First-principles data

We ran DFT (r2SCAN) on Hf6CSb in R-3 and found that its density is 12.48 g cm⁻³, its ⟨d_NN⟩ is 2.349 angstrom, its unit-cell edge length a is 8.584 angstrom, its cell length c is 7.534 angstrom and its mean first-shell distance ⟨R⟩ for the Hf site is 2.244 angstrom.